Calculated properties

HSE06+D3(BJ) gives the point defect Al_C (site 3 of 4) in AgC4NH3I (space group P-1) (site fraction 1/16) (remark: doubtful: it includes the strain energy of another functional's geometry) an energy of substitution of 2.00 eV.
r²SCAN gives the point defect Nb_Ti in TiSi (space group Cmmm) (site fraction 1/16) an energy of substitution of 0.36 eV.
PBEsol gives the point defect Fe_Si in Ti5Si3 (space group P6_3/mcm) (site fraction 1/12) an energy of substitution of 2.27 eV.
r²SCAN predicts that the point defect Y_Pt in pyrite-type PtN2 (site fraction 1/8) has an energy of substitution of -1.80 eV.
PBEsol gives the point defect Sc_Nb in rock-salt NbC (space group Fm-3m) (site fraction 1/16) (remark: doubtful) an energy of substitution of -0.43 eV.
MACE-MPA-0 (machine-learned potential) predicts that the point defect Hf_Ta (3-fold site) in Ta4Ba5O15 (space group P-3m1) (site fraction 1/4) has an energy of substitution of 0.30 eV.
r2SCAN+rVV10 predicts that Sb substituting for Ge in Sc3GeTe2 (space group C2/c) (1 in 6) has an energy of substitution of -0.19 eV.
r2SCAN+D3(BJ)+SOC predicts that the point defect Bi_Se (site 1 of 4) in Sn2TiS2Se4 (space group Cm) (site fraction 1/12) (remark: doubtful: it includes the strain energy of another functional's geometry) has an energy of substitution of 1.13 eV.
LDA gives the point defect Fe_V (5-fold site) in V4N3 (space group I4/mmm) (site fraction 1/20) (remark: doubtful: it includes the strain energy of another functional's geometry) an energy of substitution of 2.77 eV.
r²SCAN predicts that the point defect Pd_Cu in SnCu3 (space group P6_3/mmc) (site fraction 1/18) (remark: doubtful) has an energy of substitution of -0.75 eV.
r²SCAN gives the point defect B_C (next to 3 Nb and 3 Zr) in Al2Nb3ZrC2 (space group P3m1) (site fraction 1/8) (remark: doubtful) an energy of substitution of 0.89 eV.
MACE-MPA-0 (machine-learned potential) gives the point defect Zr_Ba in Ta4BaO6 (space group P4/mmm) (site fraction 1/4) an energy of substitution of 3.02 eV.
r²SCAN predicts that the point defect I_Te in CrSc6Te2 (space group P-62m) (site fraction 1/6) has an energy of substitution of 1.46 eV.
HSE06 predicts that the point defect Se_S (site 2 of 6) in AgP2BiS6 (space group P-1) (site fraction 1/24) (remark: doubtful: it includes the strain energy of another functional's geometry) has an energy of substitution of 0.13 eV.
r²SCAN predicts that the point defect La_Mo (12-fold site) in Mo3B2 (space group P4/mbm) (site fraction 1/18) has an energy of substitution of 5.42 eV.
r²SCAN predicts that vanadium at the tellurium position in PbGeTeO6 (space group P312) (site fraction 1/6) (remark: doubtful) has an energy of substitution of -2.99 eV.